Calculated properties

When V3O5 (P2/c) is measured, the optical gap is 0.62 eV (semiconducting low-temperature phase, single crystal, 296 K, direct-transition plot, approximate, reflectance). According to HSE06, trivanadium pentoxide (V3O5) (space group P2/c, #13) has a theoretical bandgap of 1.92 eV.